With r2SCAN + spin-orbit coupling, we obtain for holes in the valence band of TiSn<sub>2</sub>O<sub>6</sub> (P4<sub>2</sub>/mnm, no. 136) a thermopower S with 1e+18 carriers/cm³ at 600 K of 644 uV/K, a thermopower S with 1e+19 carriers/cm³ at 600 K of 446 uV/K, a thermopower S with 1e+20 carriers/cm³ at 600 K of 252 uV/K and a thermopower S with 1e+21 carriers/cm³ at 600 K of 92 uV/K. With r2SCAN + spin-orbit coupling, we obtain for electrons in Li3AlN2 (Ia-3) a thermopower S with 1e+18 carriers/cm³ at 600 K of -562 uV/K, a thermopower S with 1e+19 carriers/cm³ at 600 K of -365 uV/K, a thermopower S with 1e+20 carriers/cm³ at 600 K of -180 uV/K and a thermopower S with 1e+21 carriers/cm³ at 600 K of -53 uV/K. With r2SCAN + spin-orbit coupling, we obtain for electrons in MgBeTe2 (Pmn21) a thermopower S with 1e+18 carriers/cm³ at 600 K of -503 uV/K, a thermopower S with 1e+19 carriers/cm³ at 600 K of -311 uV/K, a thermopower S with 1e+20 carriers/cm³ at 600 K of -158 uV/K and a thermopower S with 1e+21 carriers/cm³ at 600 K of -59 uV/K. With r2SCAN + spin-orbit coupling, we obtain for conduction electrons in AgSnVO<sub>5</sub> (C2/c, no. 15) a thermopower S with 1e+18 carriers/cm³ at 600 K of -619 uV/K, a thermopower S with 1e+19 carriers/cm³ at 600 K of -421 uV/K, a thermopower S with 1e+20 carriers/cm³ at 600 K of -229 uV/K and a thermopower S with 1e+21 carriers/cm³ at 600 K of -75 uV/K.